Simulation summary

Task: estimate the r2SCAN+rVV10 result for the cesium tin oxide Cs2SnO2 [Pnma, orthorhombic].
Answer: volume 27.7 Å^3/atom

Task: estimate the DFT (PBE) result for the tungsten arsenide WAs [P4/nmm, tetragonal].
Answer: volume 16.0 Å^3/atom